Calculated properties

Compound & System & Method & Remark & Result \\
\hline
a-In$_2$O$_3$ & O atom (bonded to 3 In at 2.04 to 2.06 Å), quenched structure 2, no defects & HSE06 on r2SCAN geometries & such values missed their lab check; a learned potential made the glass & nuclear quadrupole coupling constant C_Q of ¹⁷O 5.77 MHz \\
OH-terminated amorphous Al$_2$O$_3$ (7.2 OH nm⁻²) & reaction [C5H7O2]* + Hf(NMe2)4 → NMe2* + [C5H7O2]Hf(NMe2)3* (Hf(NMe2)4 = tetrakis(dimethylamido)hafnium) at a full inhibitor layer of acetylacetone (enol) (bound by Hacac + OH* → C5H7O2* + H2O; 3.6 per nm²), cell footprint 1.11 nm² & HSE06-D3(BJ)//r2SCAN+rVV10 & not checked against measurements; a higher saddle may lie on the way; from a constrained structure, not a true saddle; one patch of a glass that a learned potential made; the slab has a lower form & TS energy relative to separated reactants 0.95 eV; activation energy from the adsorbed state 1.69 eV \\